According to rev-vdW-DF2, Mo3TeS8 (R-3m, #166) (remark: doubtful: it includes the strain energy of another functional's geometry) has a TeS2–MoS2 mixing energy (R-3m endmembers as reference) of 178.3 meV atom⁻¹.